* ordered Cd0.5Zn0.5S (P63mc), using the HgZnS2 cell parameters: GGA-PBEsol hole effective mass (harmonic mean over directions) 0.368 mₑ